BaSi4O9 (P-6c2), O vacancy, site 12l at 0.11 0.44 0.11 by HSE (remark: further charges may be stable) -> ZPL energy for electron capture by the +1 charge state 3.19 eV, relaxation energy for electron capture in charge state +1 1.81 eV, avg. phonon energy (e⁻ capture at q = +1) 76 meV, lower bound on the electron–phonon coupling strength (Huang–Rhys S) for electron capture at defect charge +1 23.9, classical ΔE_b for nonradiative electron capture at charge +1 0.26 eV, peak emission energy E_em for electron capture at charge +1 (if radiative) 1.38 eV